At the LAK on r2SCAN geometries level, a Ga atom (bonded to 4 O at 1.80 to 1.94 Å) in amorphous multicomponent oxide with In, Ga and Zn cations in a mole ratio of 1:4:1 (quenched sample no. 2, free of defects) (remark: such values missed their lab check; a learned potential made the glass; the sign means little, as η is near 1) shows a ⁷¹Ga quadrupole coupling constant (C_Q) of 22.9 MHz.

At the LAK on r2SCAN geometries level, a Ga atom (bonded to 4 O; 3.91 Å from the defect) at interstitial H (charge +1; as a hydroxyl; nearest metals Ga at 2.4 Å, Ga at 2.5 Å, Ga at 2.6 Å, Ga at 2.6 Å and Ga at 2.7 Å) in amorphous form of Ga2O3 (remark: such values missed their lab check; a learned potential made the glass) shows a ⁷¹Ga quadrupole coupling constant (C_Q) of -5.2 MHz.

According to LAK on r2SCAN geometries, a Ga atom (bonded to 4 O and 1 H; to 4 O without the defect; 1.78 Å from the defect) at interstitial H (charge -1; as H on metal; nearest metals Zn at 1.7 Å, Ga at 1.8 Å, Ga at 3.0 Å, Zn at 3.3 Å and Ga at 3.3 Å) in InGaZnO4 (amorphous, quench rate = 3 K/ps) (remark: such values missed their lab check; a learned potential made the glass; usually not the lowest form at this charge; includes a lasting rearrangement of the glass; the sign means little, as η is near 1) has a ⁷¹Ga quadrupole coupling constant (C_Q) of -13.3 MHz.

At the r2SCAN level, a Ga atom (bonded to 4 O; 3.70 Å from the defect) at an O vacancy (charge 0; the missing O was bonded to 1 In, 1 Ga and 2 Zn; nearest metals Ga at 1.5 Å, Zn at 1.5 Å, Zn at 2.3 Å, In at 2.7 Å and Ga at 3.4 Å) in amorphous multicomponent oxide with In, Ga and Zn cations in a mole ratio of 1:3:2 (remark: such values missed their lab check; a learned potential made the glass) shows a ⁷¹Ga quadrupole coupling constant (C_Q) of -9.2 MHz and a ηQ of 0.88.